Computed values

compound & system & theory & remark & log10(r/s⁻¹) for barrier crossing per vacant site from the gas at 1 Torr and 25 °C & log10(r/s⁻¹) for barrier crossing per vacant site from the gas at 1 Torr and 250 °C & log10(r/s⁻¹) for barrier crossing per vacant site from the gas at 1 Torr and 600 °C & common logarithm of the rate constant in s⁻¹ at 25 °C for barrier crossing from an intermediate & common logarithm of the rate constant in s⁻¹ at 250 °C for barrier crossing from an intermediate & common logarithm of the rate constant in s⁻¹ at 600 °C for barrier crossing from an intermediate \\
\hline
α-quartz SiO$_{2}$(0001) with a silanol number of 9.7 OH/nm² (all geminal) & etch step (*O)SiF3 + SF4(g) → *OSF3 + SiF4(g) (SF4 breaking the last Si-O back bond; once the site has reacted with 1 HF), 1.44 nm² slab model & transition-state theory on HSE06-D3(BJ)//r2SCAN+rVV10 with a ωB97M-V cluster correction & r2SCAN+rVV10 missed its lab check on barriers; the saddle may be that of another motion & -25.7 & -14.4 & -8.3 & -17.2 & -4.0 & 2.9 \\